Computed values

1. baddeleyite (ZrO$_2$), Sc-Si pair (ScZr–SiZr), C1 geometry, q = -1: HSE06 at r2SCAN's lattice average distance between the defect Si atom and 3 neighboring O atoms 1.645 Å